According to r2SCAN, Ni8AlGe2 [Immm, orthorhombic] has an interband ε2 at 0.5 eV of 66, an interband ε2 at 0.75 eV of 61, an interband ε2 at 1 eV of 54, an interband ε2 at 1.25 eV of 40, an interband ε2 at 1.5 eV of 31 and an interband ε2 at 2 eV of 16.
According to r2SCAN, ZrPd5P [P4/mmm, tetragonal] has an interband ε2 at 0.5 eV of 24, an interband ε2 at 0.75 eV of 24, an interband ε2 at 1 eV of 25, an interband ε2 at 1.25 eV of 29, an interband ε2 at 1.5 eV of 33 and an interband ε2 at 2 eV of 28.
According to r2SCAN, LaMg2Si2 [I4/mmm, tetragonal] has an interband ε2 at 3 eV of 15 and an interband ε2 at 5 eV of 6.7.
According to r2SCAN, CaPtSi [P213, cubic] has an interband ε2 at 0.5 eV of 19, an interband ε2 at 0.75 eV of 25, an interband ε2 at 1 eV of 32, an interband ε2 at 1.25 eV of 26, an interband ε2 at 1.5 eV of 17 and an interband ε2 at 2 eV of 25.
At the r2SCAN level, MoRhP [Pnma] shows an interband ε2 at 3 eV of 20 and an interband ε2 at 5 eV of 12.
According to r2SCAN, TbAgSn [P63mc, hexagonal] has an interband ε2 at 0.5 eV of 3.1, an interband ε2 at 0.75 eV of 5.1, an interband ε2 at 1 eV of 19, an interband ε2 at 1.25 eV of 15, an interband ε2 at 1.5 eV of 15 and an interband ε2 at 2 eV of 33.
According to r2SCAN, Pd3Pb2As [Cmc21] has an interband ε2 at 3 eV of 14 and an interband ε2 at 5 eV of 6.5.
At the r2SCAN level, Zr2Pd3Au2 [C2/m, monoclinic] shows an interband ε2 at 3 eV of 19 and an interband ε2 at 5 eV of 12.